At the transition-state theory on rev-vdW-DF2//r²SCAN+rVV10 (no better than guessing on published processes) level, the initial uptake of MoCl5 with no inhibitor on bare Mo(110) versus 4H-SiC(0001), with one OH on each top Si atom (precursor at 10 Pa) (remark: this method missed its lab check on sticking probabilities; first steps on ideal surfaces, not a film's selectivity; this approach missed its lab check on selectivity; uptake on Mo(110) may be too high; uptake on hydroxylated SiC may be too high) shows a log10 of the uptake rate on Mo(110) over that on hydroxylated SiC (250 °C) of 9.4, a log10 of the uptake rate on Mo(110) over that on hydroxylated SiC (400 °C) of 8.7 and a log10 of the uptake rate on Mo(110) over that on hydroxylated SiC (550 °C) of 8.2.